{"compound": "potassium oxide K2O", "space_group": "Pnma", "expt.": "K2O (cubic, Fm-3m): density 2.32 g/cm³ (293 K, listed as specific gravity)", "method": "r2SCAN meta-GGA", "cell parameter a [angstrom]": 6.817, "cell parameter along the b axis [angstrom]": 4.291, "length of lattice vector c [angstrom]": 8.109, "theoretical density [g/cm3]": 2.638, "⟨dNN⟩ [angstrom]": 2.663}
{"compound": "InGaNAs", "space_group": "Pmc21", "method": "r2SCAN meta-GGA", "cell parameter a [angstrom]": 3.815, "cell parameter along the b axis [angstrom]": 6.542, "length of lattice vector c [angstrom]": 5.984, "theoretical density [g/cm3]": 6.080, "⟨dNN⟩ [angstrom]": 2.144, "mean nearest-neighbour (NN) distance of indium for a coordination number of 2 [angstrom]": 2.228}
{"compound": "Cd2STe", "space_group": "Pmn21", "system": "at 1 GPa", "method": "HSE06 hybrid DFT", "cell parameter a [angstrom]": 4.368, "cell parameter along the b axis [angstrom]": 8.782, "length of lattice vector c [angstrom]": 6.132, "theoretical density [g/cm3]": 5.429, "⟨dNN⟩ [angstrom]": 2.604, "d_min(Cd–first shell) [angstrom]": 2.533}
{"compound": "EuZn intermetallic", "space_group": "P4/mmm", "method": "DFT (PBEsol)", "cell parameter a [angstrom]": 3.647, "length of lattice vector c [angstrom]": 3.654, "theoretical density [g/cm3]": 7.428, "⟨dNN⟩ [angstrom]": 3.160}